r2SCAN+SOC run on hexagonal Ti2Sn [P63/mmc], Hf incorporated on the Ti sublattice (HfTi) (14-fold site), 1/24 substitution (remark: doubtful: it includes the strain energy of another functional's geometry) finished: substitutional energy = 0.03 eV